Computed values

Ba2CrO4 (space group P21/c), (011) surface, ending in O over O and Ba; r2SCAN+U; surface energy per unit area: 0.72 J m⁻²
(310) ordered CaTe0.2Se0.8 surface (space group I4/m, tetragonal), Ca termination above Ca3TeSe4; r2SCAN+rVV10; surface energy per unit area: 0.53 J m⁻²
(100) Hf2NbSb surface (space group P4/mmm, tetragonal), half a plane of NbSb termination above 2 Hf; r²SCAN; surface energy per unit area: 1.92 J m⁻²
perovskite SrIrO3 (space group Pnma), (001) surface, ending in half a plane of Sr2Ir2 over O; r²SCAN; surface energy per unit area: 1.32 J m⁻²
(001) TiIr surface (space group P4/mmm, tetragonal), half a plane of Ti termination above Ir; r²SCAN; surface energy per unit area: 2.62 J m⁻²
(010) chalcostibite CuSbS2 surface, CuSbS2 termination above CuSbS2; r2SCAN+rVV10; surface energy per unit area: 0.48 J m⁻²
(110) FeHfSbO6 surface (space group P4_2nm, tetragonal), 3 O termination above Fe2Hf2Sb2O6; r2SCAN+U; surface energy per unit area: 1.22 J m⁻²
(10-1) HfZr5N6 surface (space group C2/m, monoclinic), HfZr5N6 termination above HfZr5N6; r²SCAN; surface energy per unit area: 1.59 J m⁻²